KNaGeAs2 [Ima2], -1.5% biaxial strain in the (001) plane
functional: DFT-PBE
strain energy: 1.998 meV/atom
direction-averaged in-plane stress σip (positive for tension): -0.705 GPa